{"formula": "monoclinic P21/c Hf0.5Zr0.5O2 with 6.25% cation-site Sc doping and 1.56% of O sites vacant for charge compensation", "case": "film constrained in plane to the (111) net of the polar phase, biaxially strained by +1%, own lowest-energy orientation, alloy modeled by one Hf15Zr15Sc2O63 SQS", "xc": "r²SCAN+rVV10", "effective coordination of Sc atoms": 6.1, "average length of bonds to Sc [angstrom]": 2.121, "effective coordination of Hf atoms": 6.7, "average length of bonds to Hf [angstrom]": 2.118, "effective coordination of Zr atoms": 6.6, "average length of bonds to Zr [angstrom]": 2.130}
{"formula": "polar orthorhombic ZrO2 (space group 29) with cation-site Sc at 6.25% and compensating O vacancies on 1.56% of the O sublattice", "case": "film constrained in plane to the (001) net of the polar phase, biaxially strained by +3%, own lowest-energy orientation, alloy modeled by one Zr30Sc2O63 SQS", "xc": "r²SCAN+rVV10", "effective coordination of Sc atoms": 5.9, "average length of bonds to Sc [angstrom]": 2.146, "effective coordination of Zr atoms": 6.4, "average length of bonds to Zr [angstrom]": 2.151, "effective coordination of O atoms": 3.3, "average length of bonds to O [angstrom]": 2.151}
{"formula": "monoclinic P21/c HfO2 with 6.25% cation-site Sc doping and 1.56% of O sites vacant for charge compensation", "case": "film constrained in plane to the (111) net of the polar phase, biaxially strained by +3%, own lowest-energy orientation, alloy modeled by one Hf30Sc2O63 SQS", "xc": "r²SCAN+rVV10", "effective coordination of Sc atoms": 6.1, "average length of bonds to Sc [angstrom]": 2.129, "effective coordination of Hf atoms": 6.6, "average length of bonds to Hf [angstrom]": 2.124, "effective coordination of O atoms": 3.4, "average length of bonds to O [angstrom]": 2.123}